1. slab model of the orthorhombic Pca21 HfO2 (001) surface (free-standing, 6 cation layers), c as the polar axis, each termination takes up 3 H2O per cell of area 26 Å², terminations named for their as-cleaved polarity: r2SCAN+rVV10 (remark: not checked against measurements; the film left that phase as it relaxed, and what it became depends on the search) excess stress per surface in the direction of the 5.01 Å cell edge (positive values tensile) -7.61 N/m, half the slab's total excess 2D stress perpendicular to the 5.01 Å lattice vector (tensile positive) -8.11 N/m, magnitude of the shear component of the excess stress per face along the 5.01 Å axis 0.03 N/m
2. 4H-silicon carbide, pair made of a vanadium substitutional on Si and a B substitutional on C, 4H polytype, charge -1, spin 1/2, on the quasi-cubic site of C and the quasi-cubic site of Si, about Cs symmetry, nucleus: Si with 4 C at 1.86 to 1.89 Å, 3.11 Å from the atom with the most spin, mean of 2 alike: hybrid DFT (HSE06) (remark: a mean over unlike nuclei or directions; sensitive to the k-mesh; the isotropic part lacks core polarization) ²⁹Si A-tensor principal component of least magnitude -29.1 MHz, median-magnitude eigenvalue of A(²⁹Si) -29.4 MHz, ²⁹Si A-tensor eigenvalue of greatest magnitude -33.8 MHz
3. Si(111), with one H on each top Si atom, ordered monolayer of the alkene C13H24 (Si-H* + R-CH=CH2 → Si-CH2CH2R*, R = undec-10-enyl): r2SCAN+rVV10 on rev-vdW-DF2 geometries (remark: not checked against measurements; a small difference, which magnifies errors) energy change per molecule added on taking the packing density from 3.13 to 3.91 per nm² (negative if energy is released) -2.8 eV, energy change per molecule added on taking the packing density from 3.91 to 5.21 per nm² (negative if energy is released) 0.1 eV
4. Hf0.5Zr0.5O2 with the monoclinic P21/c structure and dual cation substitution by Ga (3.12%) and P (3.12%), relaxed lattice parameters and positions (zero stress), one Hf15Zr15GaPO64 SQS, no configurational averaging: HSE06 on r2SCAN+rVV10 geometries (remark: not checked against measurements) relative energy (polar Pca2_1 phase = 0) -72.8 meV per formula unit
5. cleavage of the Ti–O bond by HF in water for the Ti(OH)3-OTi(OH)3 cluster model of TiO2, no added explicit water, 1 mol L⁻¹ etchant, pathway initiated by coordination of the incoming group at the metal: PBE0-D3(BJ)/SMD//B3LYP-D4 (remark: this method missed its lab check; includes the metal's uptake of water; the metal may hold too few waters; forms with a further bridge, which can be much lower, were left out) product-complex free energy at 25 °C, referenced to the free reactants -17.0 kJ/mol
6. interstitial La in amorphous Zn2SiO4, total charge +3, EF halfway between the band edges, sample mean over cells with the metal at each cell's lowest-energy site: r2SCAN+rVV10 on r2SCAN geometries (remark: not checked against measurements; a learned potential made the glass) solution energy referenced to bulk La -7.20 eV, solution energy referenced to the isolated La atom -11.41 eV
7. NH3/Ir(100) adsorption system: r2SCAN+rVV10//rev-vdW-DF2 (remark: the same calculation in rev-vdW-DF2 missed its lab check) energy of adsorption (negative = exothermic) -1.55 eV
8. amorphous In-Ga-Zn oxide (In:Ga:Zn = 1:1:2), Ga atom (bonded to 4 O; 3.00 Å from the defect) at an O vacancy (charge +2; the missing O was bonded to 2 In, 1 Ga and 1 Zn; nearest metals In at 2.3 Å, Zn at 2.5 Å, Ga at 2.8 Å, In at 2.8 Å and Ga at 3.0 Å): DFT (r2SCAN) (remark: not checked against measurements; a learned potential made the glass; without the cell's charged background, about 0.2 eV higher per unit of positive charge; with the core hole its sign may differ) Ga 1s BE shift (initial state only) vs. mean Ga BE of the defect-free film 0.00 eV, initial-state Ga 1s core-level shift (CLS) from the same atom's binding energy in the pristine structure 0.10 eV
9. gas-phase ligand-exchange reaction WOF4 + TiCl4 → WOClF3 + TiCl3F: PBE0-D3(BJ)//ωB97X-D3(BJ) (remark: not checked against measurements) ΔHr(T = 298 K) 0.2 kJ/mol
10. monolayer MoTe2 with an adsorbed Ni_6 cluster, not reacted with the substrate: rev-vdW-DF2 (remark: the same calculation in r2SCAN+rVV10 missed its lab check; an atom lies within the surface; rests on an intact structure that is metastable against reacting with the surface; the flat form isn't level) E(heaped or upright) − E(flat-lying) -0.91 eV
11. metal-insulator-metal stack (amorphous SiO2, W(110) electrodes, O excess of 1.8 atoms/nm²), W atom (bonded to 2 O at 2.10 to 2.18 Å and 8 W at 2.66 to 3.21 Å; bonded to the added O; in the electrode's outer plane) at interstitial O (1.2 Å outside the electrode's outer plane) in a stack: r2SCAN ΔSCF (remark: atoms' shifts narrowly missed their lab check; one small model of the interface; the stack has a lower, rebuilt form) W 4f core-level shift (CLS) referenced to the same atom in the defect-free cell 0.38 eV
12. Zr(NMe2)4 adsorbed on α-cristobalite SiO2(101) with 4.9 F per nm², coverage 0.61 per nm², reacted: split into ZrC6H18N3F (with F from the surface, on O and Si) and C2H6N (on Si), 1 Zr-N bond opened: r2SCAN+rVV10 (remark: not checked against measurements; other products may be lower) adsorption energy with surface reaction, referenced to the gas-phase molecule (exothermic negative) -1.33 eV